First-principles data

one Cl atom on free-standing graphene with a divacancy whose 4 rim atoms are replaced by N and O in turn, in its as-landed position by r2SCAN+rVV10 -> maximum guest harmonic frequency in the rigid-sheet approximation 238 cm^-1, 2nd highest guest harmonic frequency in the rigid-sheet approximation 137 cm^-1, 3rd highest harmonic vibrational frequency of the guest (sheet fixed) 133 cm^-1
one Se atom on free-standing monolayer h-BN with a 21.8° tilt grain boundary of pentagons and heptagons containing B–B bonds, binding site reached from the upper side, the two sides of the relaxed defect differing by r2SCAN+rVV10 -> maximum guest harmonic frequency in the rigid-sheet approximation 266 cm^-1, 2nd highest guest harmonic frequency in the rigid-sheet approximation 184 cm^-1, 3rd highest harmonic vibrational frequency of the guest (sheet fixed) 124 cm^-1